Computed values

amorphous multicomponent oxide with In, Ga and Zn cations in a mole ratio of 1:4:1, O atom (bonded to 2 Ga and 1 Zn; 3.72 Å from the defect) at interstitial H (charge -1; as H on metal; nearest metals In at 1.9 Å, Ga at 1.9 Å, Zn at 2.6 Å, Ga at 2.8 Å and Zn at 3.1 Å) by r²SCAN (remark: such values missed their lab check; a learned potential made the glass; usually not the lowest form at this charge; includes a lasting rearrangement of the glass) -> NQCC C_Q for ¹⁷O 4.71 MHz, EFG asymmetry parameter η 0.22